Calculated properties

Q: What does HSE06's gap, shifted by Allen-Heine-Cardona theory (r2SCAN) and a learned potential's expansion (of a structure that only it relaxed) give for wurtzite BAs (P63mc)?
A: The band gap at 300 K using r2SCAN phonons is 1.65 eV.

Task: estimate the HSE06's gap, shifted by Allen-Heine-Cardona theory (r2SCAN) and a learned potential's expansion (of a structure that only it relaxed) result for wurtzite BeTe (P63mc).
Answer: band gap at 300 K using r2SCAN phonons 2.77 eV